DFT results

formula & case & method & remark & result \\
\hline
free pair of neutral bromine and rhodium atoms & lowest electronic state found, relative to the separated-atom limit & scalar-relativistic MP2 & not checked against measurements & pair potential V(r) at r = 0.45 Å 3267.6 eV; pair potential V(r) at r = 0.5 Å 2321.9 eV; pair potential V(r) at r = 0.6 Å 1262.4 eV; pair potential V(r) at r = 0.7 Å 747.1 eV; pair potential V(r) at r = 0.8 Å 461.4 eV; pair potential V(r) at r = 0.9 Å 287.6 eV \\
free pair of neutral potassium and rhodium atoms & lowest electronic state found, relative to the separated-atom limit & scalar-relativistic LDA & not checked against measurements & pair potential V(r) at r = 0.25 Å 8984.7 eV; pair potential V(r) at r = 0.3 Å 5978.4 eV; pair potential V(r) at r = 0.35 Å 4089.4 eV; pair potential V(r) at r = 0.4 Å 2840.9 eV; pair potential V(r) at r = 0.45 Å 2040.2 eV; pair potential V(r) at r = 0.5 Å 1503.7 eV \\
free pair of neutral potassium and tin atoms & lowest electronic state found, relative to the separated-atom limit & scalar-relativistic CCSD(T) & not checked against measurements & pair potential V(r) at r = 2.2 Å 2.172 eV; pair potential V(r) at r = 2.4 Å 0.499 eV; pair potential V(r) at r = 2.6 Å -0.483 eV; pair potential V(r) at r = 2.8 Å -1.020 eV \\
free pair of neutral silicon and iridium atoms & lowest electronic state found, relative to the separated-atom limit & scalar-relativistic ωB97M-V & not checked against measurements & pair potential V(r) at r = 0.6 Å 845.9 eV; pair potential V(r) at r = 0.7 Å 499.0 eV; pair potential V(r) at r = 0.8 Å 305.5 eV \\
free pair of neutral lithium and chromium atoms & lowest electronic state found, relative to the separated-atom limit & scalar-relativistic ωB97M-V & not checked against measurements & pair potential V(r) at r = 1.3 Å 5.580 eV; pair potential V(r) at r = 1.4 Å 3.802 eV; pair potential V(r) at r = 1.5 Å 2.528 eV; pair potential V(r) at r = 1.6 Å 1.576 eV; pair potential V(r) at r = 1.8 Å 0.282 eV; pair potential V(r) at r = 2 Å -0.477 eV \\
an isolated pair of neutral Be and Hf atoms & lowest electronic state found, relative to the separate atoms & scalar-relativistic ωB97M-V & not checked against measurements; lacks spin-orbit coupling, which matters here & pair potential V(r) at r = 2.2 Å -0.212 eV \\
free pair of neutral nitrogen and silver atoms & lowest electronic state found, relative to the separated-atom limit & scalar-relativistic LDA & not checked against measurements & pair potential V(r) at r = 1.6 Å -0.816 eV; pair potential V(r) at r = 1.8 Å -2.015 eV; pair potential V(r) at r = 2 Å -2.127 eV \\
free pair of neutral potassium and krypton atoms & lowest electronic state found, relative to the separated-atom limit & scalar-relativistic MP2 & not checked against measurements & pair potential V(r) at r = 1.5 Å 27.73 eV; pair potential V(r) at r = 1.6 Å 20.41 eV; pair potential V(r) at r = 1.8 Å 10.92 eV; pair potential V(r) at r = 2 Å 5.697 eV; pair potential V(r) at r = 2.2 Å 2.916 eV; pair potential V(r) at r = 2.4 Å 1.476 eV \\
an isolated pair of neutral Mg and Xe atoms & lowest electronic state found, relative to the separate atoms & scalar-relativistic r2SCAN & not checked against measurements & pair potential V(r) at r = 3 Å 0.428 eV; pair potential V(r) at r = 3.25 Å 0.236 eV; pair potential V(r) at r = 3.5 Å 0.125 eV; pair potential V(r) at r = 3.75 Å 0.061 eV; pair potential V(r) at r = 4 Å 0.026 eV \\
free pair of neutral helium and mercury atoms & lowest electronic state found, relative to the separated-atom limit & scalar-relativistic PBE0 & not checked against measurements & pair potential V(r) at r = 2.4 Å 0.275 eV; pair potential V(r) at r = 2.6 Å 0.146 eV; pair potential V(r) at r = 2.8 Å 0.074 eV; pair potential V(r) at r = 3 Å 0.035 eV \\
free pair of neutral copper and strontium atoms & lowest electronic state found, relative to the separated-atom limit & scalar-relativistic MP2 & not checked against measurements & pair potential V(r) at r = 0.8 Å 312.8 eV; pair potential V(r) at r = 0.9 Å 185.6 eV; pair potential V(r) at r = 1 Å 114.6 eV; pair potential V(r) at r = 1.5 Å 12.23 eV; pair potential V(r) at r = 1.6 Å 7.857 eV; pair potential V(r) at r = 1.8 Å 3.139 eV \\
an isolated pair of neutral K and Fe atoms & lowest electronic state found, relative to the separate atoms & scalar-relativistic Hartree-Fock & not checked against measurements & pair potential V(r) at r = 1.8 Å 6.527 eV; pair potential V(r) at r = 2 Å 4.474 eV; pair potential V(r) at r = 2.2 Å 2.957 eV; pair potential V(r) at r = 2.4 Å 2.000 eV \\
free pair of neutral oxygen and bismuth atoms & lowest electronic state found, relative to the separated-atom limit & scalar-relativistic ωB97M-V & not checked against measurements; lacks spin-orbit coupling, which matters here & pair potential V(r) at r = 0.9 Å 133.8 eV; pair potential V(r) at r = 1 Å 83.95 eV; pair potential V(r) at r = 1.1 Å 51.56 eV; pair potential V(r) at r = 1.2 Å 29.91 eV; pair potential V(r) at r = 1.3 Å 16.06 eV; pair potential V(r) at r = 1.4 Å 7.406 eV \\
an isolated pair of neutral Nb and Tc atoms & lowest electronic state found, relative to the separate atoms & scalar-relativistic Hartree-Fock & not checked against measurements & pair potential V(r) at r = 0.3 Å 10537.5 eV; pair potential V(r) at r = 0.35 Å 7169.2 eV; pair potential V(r) at r = 0.4 Å 5093.7 eV; pair potential V(r) at r = 0.45 Å 3568.7 eV; pair potential V(r) at r = 0.5 Å 2569.8 eV; pair potential V(r) at r = 0.6 Å 1447.4 eV \\
free pair of neutral sodium and scandium atoms & lowest electronic state found, relative to the separated-atom limit & scalar-relativistic CCSD(T) & not checked against measurements & pair potential V(r) at r = 1.5 Å 9.480 eV; pair potential V(r) at r = 1.6 Å 6.711 eV; pair potential V(r) at r = 1.8 Å 3.638 eV; pair potential V(r) at r = 2 Å 2.142 eV; pair potential V(r) at r = 2.2 Å 1.317 eV; pair potential V(r) at r = 2.4 Å 0.840 eV \\
an isolated pair of neutral Ge and Sb atoms & lowest electronic state found, relative to the separate atoms & scalar-relativistic MP2 & not checked against measurements & pair potential V(r) at r = 0.8 Å 481.2 eV; pair potential V(r) at r = 0.9 Å 292.4 eV; pair potential V(r) at r = 1 Å 179.1 eV; pair potential V(r) at r = 1.1 Å 111.9 eV; pair potential V(r) at r = 1.2 Å 71.19 eV; pair potential V(r) at r = 1.3 Å 45.70 eV \\
an isolated pair of neutral B and Cs atoms & lowest electronic state found, relative to the separate atoms & scalar-relativistic LDA & not checked against measurements & pair potential V(r) at r = 0.2 Å 5248.2 eV; pair potential V(r) at r = 0.25 Å 3265.0 eV; pair potential V(r) at r = 0.3 Å 2153.3 eV; pair potential V(r) at r = 0.35 Å 1500.9 eV; pair potential V(r) at r = 0.4 Å 1090.7 eV; pair potential V(r) at r = 0.5 Å 612.9 eV \\
free pair of neutral helium and xenon atoms & lowest electronic state found, relative to the separated-atom limit & scalar-relativistic Hartree-Fock & the same calculation in r2SCAN missed its lab check on noble gases' repulsion below 80 eV & pair potential V(r) at r = 2.4 Å 0.522 eV; pair potential V(r) at r = 2.6 Å 0.272 eV; pair potential V(r) at r = 2.8 Å 0.141 eV; pair potential V(r) at r = 3 Å 0.072 eV; pair potential V(r) at r = 3.25 Å 0.031 eV \\
an isolated pair of neutral N and K atoms & lowest electronic state found, relative to the separate atoms & scalar-relativistic r2SCAN & not checked against measurements & pair potential V(r) at r = 0.35 Å 893.7 eV; pair potential V(r) at r = 0.4 Å 646.5 eV; pair potential V(r) at r = 0.45 Å 484.6 eV; pair potential V(r) at r = 0.5 Å 372.1 eV; pair potential V(r) at r = 0.6 Å 220.5 eV; pair potential V(r) at r = 0.7 Å 126.3 eV \\
an isolated pair of neutral Cl and Sc atoms & lowest electronic state found, relative to the separate atoms & scalar-relativistic ωB97M-V & not checked against measurements & pair potential V(r) at r = 0.15 Å 12215.0 eV; pair potential V(r) at r = 0.2 Å 7017.7 eV; pair potential V(r) at r = 0.25 Å 4503.6 eV; pair potential V(r) at r = 0.3 Å 3028.1 eV; pair potential V(r) at r = 0.35 Å 2071.6 eV; pair potential V(r) at r = 0.4 Å 1467.5 eV \\
free pair of neutral rhodium and tungsten atoms & lowest electronic state found, relative to the separated-atom limit & scalar-relativistic r2SCAN & not checked against measurements; lacks spin-orbit coupling, which matters here & pair potential V(r) at r = 1.1 Å 135.9 eV; pair potential V(r) at r = 1.2 Å 80.87 eV; pair potential V(r) at r = 1.3 Å 47.04 eV; pair potential V(r) at r = 1.4 Å 26.19 eV; pair potential V(r) at r = 1.5 Å 13.43 eV; pair potential V(r) at r = 1.6 Å 5.752 eV \\
free pair of neutral nickel and osmium atoms & lowest electronic state found, relative to the separated-atom limit & scalar-relativistic r2SCAN & not checked against measurements & pair potential V(r) at r = 0.8 Å 410.0 eV; pair potential V(r) at r = 0.9 Å 237.6 eV \\
free pair of neutral beryllium and copper atoms & lowest electronic state found, relative to the separated-atom limit & scalar-relativistic ωB97M-V & not checked against measurements & pair potential V(r) at r = 0.35 Å 656.0 eV; pair potential V(r) at r = 0.4 Å 469.3 eV; pair potential V(r) at r = 0.45 Å 345.6 eV; pair potential V(r) at r = 0.5 Å 258.0 eV; pair potential V(r) at r = 0.6 Å 145.1 eV; pair potential V(r) at r = 0.7 Å 82.57 eV \\
free pair of neutral vanadium and tungsten atoms & lowest electronic state found, relative to the separated-atom limit & scalar-relativistic r2SCAN & not checked against measurements; r2SCAN's free V atom has a configuration that isn't the lowest in CCSD(T); lacks spin-orbit coupling, which matters here & pair potential V(r) at r = 1 Å 121.2 eV; pair potential V(r) at r = 1.1 Å 70.00 eV; pair potential V(r) at r = 1.2 Å 39.24 eV; pair potential V(r) at r = 1.3 Å 20.66 eV; pair potential V(r) at r = 1.4 Å 9.708 eV; pair potential V(r) at r = 1.5 Å 3.575 eV \\